Simulation summary

At the SevenNet-0 (machine-learned potential) level, ordered Hf₀.₅Zr₀.₅Si₀.₅Ge₀.₅O₄ in No. 119 shows an energy of mixing from HfZrSi2O8 and HfZrGe2O8 in the I-4m2 structure of 8.698 meV/atom.